DFT results

1. BAl2PAs2 (I-4m2): GGA-PBEsol (remark: doubtful) static dielectric constant 11.9
2. RbAuICl (R3m, rhombohedral): r²SCAN static dielectric constant 3.7
3. PbMg$_4$Se$_5$ (Imm2, orthorhombic): GGA-PBEsol static dielectric constant 8.9
4. Ba$_2$AuP (Fm$\bar{3}$m, cubic): GGA-PBEsol (remark: doubtful) static dielectric constant 38.2
5. Ga$_4$Te$_3$Se$_3$ (P1, triclinic): r²SCAN static dielectric constant 11.5
6. strontium thioaluminate (I422, tetragonal): GGA-PBEsol static dielectric constant 9.4
7. CaZn$_2$SeO$_6$ (R3, rhombohedral): r2SCAN+D3(BJ) static dielectric constant 15.5
8. NaLi$_2$As (Fm$\bar{3}$m, cubic), using the NaLi$_2$Sb cell parameters: GGA-PBEsol (remark: doubtful) static dielectric constant 32.3
9. Cs$_5$CuO$_2$Te (P4/mmm, tetragonal), under 1 GPa pressure: GGA-PBEsol (remark: doubtful) static dielectric constant 10.8
10. lithium niobate-type magnesium titanium trioxide: GGA-PBEsol static dielectric constant 23.6 [experiment: MgTiO3 (R-3): static permittivity = 17 (ceramic, at 1 MHz)]
11. Ga$_2$PAs (Pmc2$_1$, orthorhombic): r²SCAN static dielectric constant 11.9
12. calcium metaniobate (C2/m, monoclinic): GGA-PBEsol static dielectric constant 16.1 [experiment: CaNb2O6 (Pbcn): static permittivity = 22.8 (298 K, component 11, at 5-500 kHz)]